First-principles data

Within r2SCAN, an In atom (bonded to 6 O and 1 H; to 6 O without the defect; 1.89 Å from the defect) at an O vacancy holding one H (charge -1; as H on metal; the missing O was bonded to 2 In and 1 Ga; nearest metals Ga at 1.9 Å, In at 2.1 Å, In at 2.3 Å, In at 3.2 Å and Ga at 3.3 Å) in non-crystalline In-Ga oxide of metal composition In:Ga = 2:1 (remark: such values missed their lab check, which had only other elements; a learned potential made the glass; metals trap two of the electrons, and in HSE06 such forms are almost never as stable as charge +1) is found to have a quadrupole coupling C_Q of ¹¹⁵In of 184 MHz and a field-gradient asymmetry η of 0.45. An In atom (neighbours O at 2.05, 2.09, 2.10, 2.14 and 2.40 Å; nearest metal Zn at 2.95 Å; 3.5 Å from the defect) at interstitial H (charge +1; as a hydroxyl; nearest metals Zn at 2.4 Å, In at 2.6 Å, In at 2.8 Å, In at 2.8 Å and In at 3.4 Å) in non-crystalline In-Zn oxide of metal composition In:Zn = 2:1 was studied in LAK on r2SCAN geometries (remark: such values missed their lab check, which had only other elements; a learned potential made the glass; includes a lasting rearrangement of the glass), where its quadrupole coupling C_Q of ¹¹⁵In equals -249 MHz and its field-gradient asymmetry η equals 0.61. An In atom (bonded to 6 O at 2.09 to 2.36 Å) (the lower in coupling of 2 such) in In2O3 in the amorphous state (non-defective cell, melt-quench realization 5) was studied in LAK on r2SCAN geometries (remark: such values missed their lab check, which had only other elements; a learned potential made the glass), where its quadrupole coupling C_Q of ¹¹⁵In equals -156 MHz. An In atom (bonded to 6 O at 2.12 to 2.19 Å) in amorphous In-Ga-Zn oxide (In:Ga:Zn = 3:2:1) (defect-free, quenched sample 3) was studied in LAK on r2SCAN geometries (remark: such values missed their lab check, which had only other elements; a learned potential made the glass; the sign means little, as η is near 1), where its quadrupole coupling C_Q of ¹¹⁵In equals 86 MHz.